Hf2TaS5Te in #8, sheet, 2 layers thick by HSEsol (remark: doubtful) → vacuum work function 4.90 eV
Ta5Ru intermetallic in #123, (110) surface, 6.8 Å thin film by HSE06 → computed Eg 0.00 eV
Mg3HgS4 in Cmmm by r2SCAN → cell parameter a 7.496 angstrom, b lattice parameter 10.62 angstrom, c 3.751 angstrom
K2LiScCl6 in I4/m by MACE-MPA-0+D3(BJ) (machine-learned potential) → mean atomic volume 24.4 Å³/atom
α-W, Sn_W, 1 in every 54 substituted by PBEsol (remark: doubtful) → average DOS within approximately ±0.4 eV of the Fermi level 0.536 states/eV per atom
Ca2ZrPd9 intermetallic in #123, Zr_Ca^{0}, 24-atom cell, chemical potentials of the pure elements by PET-OMat-S (machine-learned potential) → E_f -1.43 eV
cubic quadruple perovskite CaMn7O12, V_Mn^{0} (6-fold site), 40-site supercell by r2SCAN (remark: not the ground state) → average DOS within approximately ±0.4 eV of the Fermi level 0.130 states/eV per atom, DOS spin polarization near EF 99.98 %, net spin magnetisation per cell 47 Bohr magnetons, maximum local spin moment 3.439 Bohr magnetons
Ag5Cu3 intermetallic in #12, (100) surface, 13.5 Å thin film by PBEsol → average DOS within approximately ±0.2 eV of the Fermi level 0.323 states/eV per atom